Computed values

## FeSc₄Te [No. 15], (0 0 1)-oriented surface, thickness t = 5.1 Å
optPBE-vdW results
remark: doubtful: it includes the strain energy of another functional's geometry
specific surface energy: 1.14 J m⁻²

## Ta2Rh2In [I4/mmm], (101) surface, 9.3 Å film
r²SCAN results
specific surface energy: 2.34 J m⁻²

## MoNb₃Ta [No. 2], (1 0 0)-oriented surface, thickness t = 10.3 Å
optPBE-vdW results
remark: doubtful: it includes the strain energy of another functional's geometry
specific surface energy: 2.59 J m⁻²

## NiRu₂GeSi₂ [No. 123], (1 1 0)-oriented surface, thickness t = 6.3 Å
GGA-PBEsol results
specific surface energy: 1.34 J m⁻²

## Cu₅Rh [No. 123], (1 1 0)-oriented surface, thickness t = 3.7 Å
GGA-PBEsol results
specific surface energy: 2.01 J m⁻²

## Pd₈PtAs₂ [No. 12], (1 1 0)-oriented surface, thickness t = 11.5 Å
r2SCAN+SOC results
remark: doubtful: it includes the strain energy of another functional's geometry
specific surface energy: 1.39 J m⁻²

## Hg₂SiTe₄ [No. 121], (1 0 1)-oriented surface, thickness t = 16.7 Å
r2SCAN+rVV10+SOC results
remark: doubtful: it includes the strain energy of another functional's geometry
specific surface energy: 0.26 J m⁻²

## InZnAgTi [No. 99], (1 1 0)-oriented surface, thickness t = 8.4 Å
HSEsol results
remark: doubtful: it includes the strain energy of another functional's geometry
specific surface energy: 1.38 J m⁻²